First-principles data

r2SCAN run on Mg₃Zn₂Se₂Te₃ (space group R3m, No. 160), ε_biax = +3% in the (101̄0) plane finished: volume per atom = 29.8 Å³ per atom
r2SCAN run on In3GaTe6 (space group R3) finished: volumetric mass density = 6.212 g/cm^3, average nearest-neighbor distance ⟨d_NN⟩ = 2.868 Å, a = 7.393 Å, unit cell dimension c = 19.99 Å, mean bond length between the Te site and its 4 nearest neighbours = 2.962 Å
r2SCAN run on HfTiN₂O (space group I4mm, No. 107) (remark: doubtful) finished: CBM effective mass = 0.37 mₑ
r2SCAN run on chalcopyrite copper indium selenide, +1.6% uniaxial deformation along [110] finished: average lateral strain = -0.511 %
r2SCAN run on Fr₂LuInI₆ (space group Fm3̄m, No. 225) finished: ⟨ε_∞⟩ = 3.913, mean long-wavelength refractive index = 1.978, n_e − n_o = 0.000
PBEsol run on W₃Ta₈Mo (space group Immm, No. 71) finished: volume per atom = 16.8 Å³ per atom
PBEsol run on Zn₃TeS₂ (space group I2₁2₁2₁, No. 24), ε_biax = +2% in the (001) plane (remark: doubtful) finished: ⟨ε_∞⟩ = 10.11, mean long-wavelength refractive index = 3.180
PBEsol run on TiCuIn (space group P6₃/mmc, No. 194) finished: c33 = 183.0 GPa, c44 = 58.56 GPa, ħω_p (directional average) = 4.146 eV, basal-plane Drude plasma energy ħω_p = 2.591 eV, ω_p ∥ c = 6.177 eV, direction-averaged resistivity scaling figure of merit (ρ_0λ) = 9.829 10⁻¹⁶ Ω m²
HSE06 run on MgHg₂Zn₂O₅ (space group R3m, No. 160) finished: calculated minimum direct energy gap = 0.740 eV, directional harmonic mean hole mass ⟨1/m_h*⟩⁻¹ = 0.720 mₑ
HSE06 run on elemental silicon (space group C2/m, No. 12), uniaxial ε_[100] = +2%, ε_⊥ = 0 finished: calculated minimum direct energy gap = 1.239 eV [measured: unstrained Si (diamond structure, Fd-3m): smallest direct gap = 3.35 eV (at Gamma point)]
PBEsol run on Au₄Cu (space group I4/mmm, No. 139) (remark: without LO-TO splitting) finished: ω_max(Γ) = 201 cm⁻¹
r2SCAN+D3(BJ) run on Hf₃S₂Se₃Te (space group P3m1, No. 156), ε_biax = -1.6% in the (0001) plane finished: relative change in the (0001) interplanar spacing = 0.726 %
PBEsol run on CaMgPH (space group R-3m), +1% biaxial strain in the (11-20) plane finished: lowest zone-center optical phonon frequency (negative if imaginary) = 122.0 cm⁻¹
PET-OMat-S+D3(BJ) (machine-learned potential) run on TeBr3 (space group Cm), at 1 GPa finished: volume per atom = 31.3 Å³ per atom
HSE06 run on RhCu₅ (space group Cmmm, No. 65), +1.8% shear deformation between [100] and [001] finished: DOS within ~0.2 eV of E_F = 0.271 states/eV per atom, E_strain = 0.756 meV/atom, τ = 1.125 GPa
PBEsol run on V3Nb3Pt2 (space group R32) finished: volume per atom = 15.2 Å³ per atom
PET-MAD-S 1.6+D3(BJ) (machine-learned potential) run on InAl₂PAs₂ (space group Imm2, No. 44), at 0.5 GPa finished: directionally averaged lattice thermal conductivity κ_L at 300 K = 26.01 W/mK, isotopically pure lattice thermal conductivity κ_pure at 300 K, averaged over x, y and z = 26.06 W/mK
PET-MAD-S 1.6 (machine-learned potential) run on Ni₂AuCd (space group P4/mmm, No. 123), -0.5% uniaxial deformation along [100] finished: volume per atom = 14.2 Å³ per atom
optB88-vdW run on Ag4Pd4Ge (space group I4/mmm), on the lattice of Cu4Ag4Ge (remark: doubtful) finished: DOS within ~0.2 eV of E_F = 0.387 states/eV per atom
PET-MAD-S 1.6 (machine-learned potential) run on HfZrTa₂Si₂ (space group I4mm, No. 107) (remark: without LO-TO splitting) finished: ω_max(Γ) = 349 cm⁻¹
r2SCAN run on CaInCrF₆ (space group P312, No. 149) finished: Debye temperature from elastic constants = 211.2 K
r2SCAN run on CsZn₄BiAs₂ (space group P4/mmm, No. 123), +2% uniaxial deformation along [001] finished: a = 4.251 Å, unit cell dimension c = 11.38 Å, volumetric mass density = 6.082 g/cm^3, average nearest-neighbor distance ⟨d_NN⟩ = 2.728 Å, shortest center-to-vertex distance in the As coordination polyhedron = 2.516 Å, longest As bond length in the first coordination shell = 2.516 Å
revM11 run on Mg₂CdO₃ (space group P3̄m1, No. 164), ε_biax = -1.6% in the (101̄0) plane finished: calculated minimum direct energy gap = 9.843 eV
r2SCAN run on YLiSTe (space group R3̄m, No. 166) finished: directional harmonic mean hole mass ⟨1/m_h*⟩⁻¹ = 0.668 mₑ